Simulation summary

Calculations on Mg2PbSiSb4 (I-4) (-0.8% (001) biaxial strain) with HSE12 yield an atomic volume of 33 Å3/atom.

Calculations on CdFCl (R-3m) with SevenNet-0+D3(BJ) (machine-learned potential) yield an atomic volume of 20 Å3/atom.

Calculations on CoGa2Se4 (I-42m) with HSE06 yield an atomic volume of 24 Å3/atom.

Calculations on Sn2ZrTiS4Se4 (C2/m) with HSE06+D3(BJ) yield an atomic volume of 22 Å3/atom.